PBEsol predicts that Ni in Fm3̄m ((001)[100] shear loading, all other σij = 0) has a shear modulus G at small strain of 150 GPa.
r2SCAN predicts that TiN in Fm3̄m ((110)[001] shear loading, all other σij = 0) has a shear modulus G at small strain of 184 GPa.